Compound, System, Method, Remark, ²⁷Al Fermi contact coupling A_iso [MHz], ²⁷Al anisotropic hyperfine constant b (A∥ = a + 2b) [MHz]
aluminum nitride, "W-on-Al substitution, charge +1, spin 1, about C3v symmetry, nucleus: Al with 4 N at 1.89 to 1.91 Å, 3.26 Å from the atom with the most spin, mean of 3 alike", HSE, the isotropic part lacks core polarization, 9.52, 1.00
corundum (aluminum oxide), "defect pair of a Hf-on-Al substitution and a Ge-on-Al substitution, charge +1, spin 1/2, about C3 symmetry, nucleus: Al with 6 O at 1.81 to 2.03 Å, 3.77 Å from the atom with the most spin, mean of 3 alike", PBEsol on HSE06 geometries, this charge is never the stable one; the isotropic part lacks core polarization, 9.57, 0.91